Computed values

crystal; symmetry; system; theory; remark; result
GeSSe; -; sheet, two layers, turned 180°, Se over Se; PBEsol+D3(BJ); doubtful; vacuum work function 6.00 eV
orthorhombic MoWGe2Si2; Amm2; superlattice with 1/1 periodicity; DFT-LDA; -; electronic DOS in a window of about ±0.4 eV centered on the Fermi energy 0.195 states/eV per atom
hexagonal PdAu; P-6m2; -; r²SCAN; -; cell volume per atom 16.5 Å^3/atom
tetragonal MgCdZn2O4; P-4m2; superlattice with 1/1 periodicity; mBJ; -; directionally averaged hole effective mass (harmonic mean) 1.159 m0
orthorhombic HfFeNi; Imma; superlattice with 1/1 periodicity; GGA-PBE; -; magnetic moment 0.51 μB per atom
cubic HfO2; -; -; mBJ; -; directionally averaged hole effective mass (harmonic mean) 0.794 m0
CoBr2; -; 2D sheet, bilayer, 0° twist, Br over deeper-lying Br; rev-vdW-DF2; -; "unit-cell parameter a 3.682 Å; average nearest-neighbor distance ⟨dNN⟩ 2.567 Å; thickness excluding van der Waals radii 8.965 Å; interlayer separation d (center to center) 6.086 Å"
trigonal Hf2S2TeSe; P3m1; -; GGA-PBEsol; -; electronic DOS in a window of about ±0.4 eV centered on the Fermi energy 0.168 states/eV per atom
orthorhombic ordered Cd0.5Hg0.5As2; P222_1; superlattice with 2/2 periodicity; r²SCAN; -; cell volume per atom 25.8 Å^3/atom
Bi2SSe2; -; 2D sheet, bilayer, one layer rotated by 180°, Se directly above Bi; HSE06+D3(BJ); -; VBM depth below vacuum 5.95 eV
TaNbGa6; Cmmm; 1 + 1 superlattice; GGA-PBE; -; ΔEf -0.23 eV atom⁻¹
tetragonal Al2GaSb3; I-4m2; -; GGA-PBE; -; "density 4.484 g/cm³; average nearest-neighbor distance ⟨dNN⟩ 2.696 Å; unit-cell parameter a 4.409 Å; c-axis length 18.63 Å; average nearest-neighbor distance around Al (CN = 4) 2.697 Å"
MoTe2; -; sheet, two layers, parallel, Te over a hollow; HSE06@PBE; doubtful; VBM depth below vacuum 4.90 eV
monoclinic ZrTaGe2Si2; P2; superlattice with 2/2 periodicity; PET-MAD-S 1.6 (machine-learned potential); -; "polycrystalline shear modulus in the Voigt-Reuss-Hill approximation 95.75 GPa; VRH-averaged elastic modulus E 231.7 GPa; Poisson's ratio νH in the Hill approximation 0.210; longitudinal wave velocity of the polycrystalline aggregate 5.674 km s⁻¹; polycrystalline shear wave velocity 3.439 km s⁻¹; elastic-constant Debye temperature TD 447.3 K"
tetragonal LiSc; P4/mmm; superlattice with 1/1 periodicity; LAK; -; theoretical Eg 0.00 eV
hexagonal close-packed Pd; -; -; GGA-PBE; doubtful; electronic DOS in a window of about ±0.4 eV centered on the Fermi energy 1.776 states/eV per atom
orthorhombic Cd3SSe2; Imm2; -; GLLB-SC; -; theoretical Eg 1.67 eV
MoSe2; -; 2D sheet, 2L, θ = 180°, Se atop Se; HSE; -; theoretical minimum direct band gap 2.150 eV
Bi2Te2S; -; 2D sheet, bilayer, one layer rotated by 180°, Te directly above S; HSE06@PBE; -; theoretical Eg 1.07 eV
PbSe; -; 2D sheet, parallel-stacked bilayer, Pb on top of Se; rev-vdW-DF2; doubtful; VBM depth below vacuum 6.42 eV
WS2; -; 2D sheet, bilayer, one layer rotated by 180°, S directly above W; DFT-LDA; -; VBM depth below vacuum 5.50 eV
WSSe; -; 2D sheet; HSE06@PBE; doubtful; electron affinity χ 3.64 eV
ZrTiSi2N4O2; P1; 2 + 2 superlattice; WC; -; cell volume per atom 14.7 Å^3/atom
InTe; -; 2D sheet; PBE+D3; -; electron affinity χ 3.80 eV